First-principles data

bare a-InGaZnO4 surface, surface Ga atom (bonded to 3 O, and to F of the adsorbate; 1.8 Å below the adsorbate-free surface's top heavy atom) beside reacted XeF2 (split into Xe (on Zn) and 2 × F (on Ga)), adsorbed at a surface density of 0.86 × 10¹⁴ per cm² by r²SCAN ΔSCF on r²SCAN+rVV10 geometries (remark: its lab check passed, but had no case like this; one small patch, and a learned potential made the glass; its calibration, in a metal, may not carry over; other products may be lower) → core-level Ga 2p3/2 binding energy (from the vacuum level of the adsorbate-free surface, calibrated to one measured line) 1123.51 eV